SnS-type GeSe monolayer, at +2% strain along the zigzag axis with the other axis held, in a form with the cell's two metals shifted opposite ways, on the polar form's lattice
functional: r²SCAN
remark: not checked against measurements
total energy with respect to the polar structure: 219.07 meV per 4-atom cell

SnS-type GeS monolayer, at -2% strain along the armchair axis with the other axis held, in a form with no polar shift, on the polar form's lattice
functional: r²SCAN
remark: not checked against measurements
total energy with respect to the polar structure: 885.46 meV per 4-atom cell

SnS-structured SnS in the monolayer limit, at -2% strain along the zigzag axis with the other axis held, in a form with no polar shift, on the polar form's lattice
functional: GGA-PBEsol
remark: not checked against measurements
total energy with respect to the polar structure: 1.79 meV per 4-atom cell